Calculated properties

- configuration 633730 of the −2 charge state of the defect formed in silicon by removing 3 host atom(s) and introducing 2 boron atom(s): DFT-r2SCAN E − E_start -0.25 eV